## Ni2Si/SiGe(110)
r2SCAN with HSE06 band edges results
E_c − E_F at the interface: 0.455 eV
E_F − E_v at the interface: 0.579 eV

## GaN/In0.0625Al0.1875Ga0.75N heterojunction, strained to GaN (10−10)
HSE06 with spin–orbit coupling results
band offset CBM(In0.0625Al0.1875Ga0.75N) − CBM(GaN): 0.0288 eV
computed bandgap of GaN: 3.22 eV
computed bandgap of In0.0625Al0.1875Ga0.75N: 3.31 eV

## rhombohedral NaScO2(0001)/hexagonal ZnO(10-10) interface
r2SCAN+rVV10 with HSE06 band edges results
band offset VBM(NaScO2) − VBM(ZnO): -0.0747 eV
band offset CBM(NaScO2) − CBM(ZnO): 3.19 eV

## OsAl2 (I4/mmm)
an optimally tuned hybrid with spin-orbit coupling results
computed E_g: 0.81 eV

## RhSb on a-SiO2
r2SCAN results
remark: a learned potential made the glass
effective gate work function φ_m,eff: 4.47 eV
Φ_m,vac (separated metal slab): 4.54 eV
unrelaxed W_sep: 0.036 J/m2

## P63/mmc InSe(0001) on Ibam SiS2(100)
r2SCAN+rVV10 with HSE06 band edges results
band offset VBM(InSe) − VBM(SiS2): 1.22 eV
band offset CBM(InSe) − CBM(SiS2): -1.53 eV

## tetragonal Zn3P2(101)/cubic Li2S(111) interface
r2SCAN+rVV10 with HSE06 band edges results
band offset VBM(Zn3P2) − VBM(Li2S): 2.49 eV
band offset CBM(Zn3P2) − CBM(Li2S): -0.663 eV

## Si2C2H3Cl5 (P-1, #2)
r2SCAN results
G: 2 GPa
Young modulus: 6 GPa

## bcc Cr(110)/hexagonal CdS(10-10) junction, fit 3
r2SCAN+rVV10 results
remark: this method failed a lab check: work of separation
ideal work of separation: 1.91 J/m2

## Sc5Ge3 (P63/mcm)
r2SCAN results
total magnetic moment per atom: 0.00 Bohr magnetons per atom

## δ-NbN(100)/tetragonal Pr2O2Te(101) junction
r2SCAN+rVV10 results
d_min (film–substrate): 2.16 Å
dipole-induced potential shift at the interface: 1.26 eV

## Au(111) on WO3(001) (monoclinic tungsten trioxide structure)
r2SCAN+rVV10 with HSE06 band edges results
E_c − E_F at the interface: 0.493 eV